At the r2SCAN+rVV10 shifted to the HSE06 gap level, Yb(OH)2Cl (space group Pnma, no. 62) shows a refractive index at long wavelengths of 1.78, an electronic permittivity of 3.15, a refractive index at 589 nm of 1.80, a birefringence at long wavelengths of 0.035, a birefringence at 589 nm of 0.036 and a Abbe number of 41. At the DFT (r2SCAN) level, RbNa2CrH6 (space group Pnnm) shows a distance to the next valence band of its spin of 0.00 eV and a distance to the valence top of the other spin of 0.44 eV. At the DFT (r2SCAN) level, V6MnFe (space group I4/mmm, no. 139) shows a resistivity times mean free path along worst axis of 24.3 ×10⁻¹⁶ Ω m². According to DFT (r2SCAN), shandite (Ni3Pb2S2) has an elastic constant (C11) of 94.8 GPa, an elastic constant (C12) of 53.6 GPa, an elastic constant (C13) of 53.0 GPa, an elastic constant (C33) of 113 GPa, an elastic constant (C44) of 37.1 GPa and an elastic constant (C14) of -3.1 GPa.